With LDA, we obtain for rhombohedral nickel tin fluoride (NiSnF6) (R-3, #148) (-3% strain along [0001], no Poisson relaxation) a maximum spin magnetic moment on a single atom of 1.674 μB, an E(ε) − E(0) of 4.907 meV/atom and a uniaxial stress (tension positive) of -3.324 GPa. With r²SCAN, we obtain for Sc3VO6 (R3) a maximum spin magnetic moment on a single atom of 1.609 μB and an enthalpy of mixing ΔH_mix from the R-3c end members V2O3 and Sc2O3 of 44.30 meV/atom.